ωB97M-V/SMD//B3LYP-D4 with no outer waters predicts that the aqueous [Zn(C10H12N2O8)(OH)]³⁻ ion (distorted octahedral, singlet, ligand bound by 2 amine N and 3 carboxyl O; ligand, in any protonation state: ethylenediaminetetraacetate) has a Wiberg bond order between zinc and the coordinated carboxyl oxygen of 0.10, a minimum ligand amine N–Zn bond order (Wiberg) of 0.08, a largest Zn–N(amine) Wiberg bond index of the ligand of 0.09 and a WBI of the Zn–O(hydroxide) bond of 0.20.